o-hafnium oxide [Pca21, orthorhombic], complex of a nitrogen dopant on an oxygen site and a silicon dopant on a hafnium site (NO–SiHf), defect charge -1, O site with CN = 4, C1 point symmetry; PBEsol at r2SCAN's lattice (remark: the structure may be metastable in r2SCAN); mean distance from Si to 3 O neighbours (for the defect's Si) 1.701 Å; bond length N-Si (at the defect) 1.773 Å